DFT results

formula  case  functional  remark  result
bare C54-TiSi2(001)  W atom (in F4W; bonded to 4 F, and to 2 Si of the surface) of reacted WF6 (split into F4W (on Si and Ti), F (on Si and Ti) and F (on Ti)), coverage 0.64 per nm²  r2SCAN+rVV10  the thin slab distorts; the surface is metastable, as it has a lower form; other products may be lower  smallest bond length d(W–F) 1.88 Å; longest W–F bond length 2.03 Å; shortest W(adsorbate)–Si(surface) bond length 2.49 Å; longest W–Si bond length to the surface 2.52 Å; height above the topmost non-hydrogen atom of the adsorbate-free surface 1.9 Å
hydroxylated α-Al2O3(0001) surface with 15.3 bridging OH groups per nm²  W atom (bonded to 6 F, and to O of the surface) of intact adsorbed WF6, coverage 0.73 per nm²  r2SCAN+rVV10  a bond of the surface opens  smallest bond length d(W–F) 1.84 Å; longest W–F bond length 1.93 Å; adsorbate–substrate bond distance d(W–O) 1.96 Å; height above the topmost non-hydrogen atom of the adsorbate-free surface 2.4 Å